When a 2D form of Bi2YSbS6 [Cm] (2L) is calculated with r2SCAN+rVV10 (remark: doubtful), the electron affinity is 4.80 eV.
When the (11-20) face of vanadium rhenium boride (VReB4) [P-6m2] (film 4.3 angstroms in thickness) is calculated with DFT-PBEsol, the surface energy is 3.72 J m-2.
When a (110)-cut slab of indium phosphide (thickness t ≈ 8 Å) is calculated with RPBE, the electron affinity is 3.77 eV.
When the (110) face of iron cobalt boride (FeCoB) [Fmmm] (film 7.2 angstroms in thickness) is calculated with DFT-PBE, the magnetization M is 1.07 Bohr magnetons per atom.
When a neutral interstitial Li atom (Li_i) in cubic zirconia (24-atom supercell) is calculated with DFT-PBE, the net spin magnetic moment per cell is 1.001 μ_B and the largest single-site spin moment (m_max) is 0.093 μ_B.
When hafnium vanadium oxide (Hf3VO8) [C2/m] is calculated with DFT-r2SCAN, the largest single-site spin moment (m_max) is 0.826 μ_B.
We ran DFT-PBE on O3-TiNaO2 (11-20) (film 4.5 angstroms in thickness) and found that its surface energy is 1.04 J m-2.
We ran PET-OMAD-S (machine-learned potential) on ordered Cd0.5Zn0.5Se0.75Te0.25 (010) [Cm] (film 8.4 angstroms in thickness) and found that its surface energy is 0.24 J m-2.